Computed values

Formula; Space group; Case; Method; Remark; Computed band gap [eV]; experiment
FeIr4Cd3; No. 123; -; DFT-HSE06; -; 0.00; -
zircon-type ytterbium arsenate; -; -; MS2; 4f levels left out; 4.39; -
Chevrel-phase Mo3S4; -; at a pressure of 6 GPa; HSEsol; -; 0.00; Mo3S4 (Mo6PbS8 type, R-3) at ambient pressure: band gap 0 eV (a metal, no gap)
Ir21B6Sn2; No. 225; at a pressure of 20 GPa; DFT-PBEsol; -; 0.00; -
BaPd2S4; No. 11; -; evGW0@PBEsol; -; 1.65; -
HfSTe; No. 216; -; PBEsol0; -; 0.79; -
Pb2SnS3; No. 59; -; DFT-HSE06; -; 0.98; -
chalcopyrite silver aluminum disulfide; -; at a pressure of 2 GPa; DFT-HSE06; -; 3.27; AgAlS2 (chalcopyrite, I-42d) at ambient pressure: band gap 3.13 eV
Ti2Pt2InSb; No. 122; (001) biaxial strain, ε = +1.2%; DFT-HSE06; -; 1.24; -
Ti2WAl2; No. 12; at a pressure of 10 GPa; DFT-HSE06; -; 0.00; -
MgZn7S7Se; No. 156; in the unit cell of CdZn7S7Se; optB88-vdW; -; 1.63; -
W2NbSe4Te2; No. 156; -; DFT-HSE06; -; 0.00; -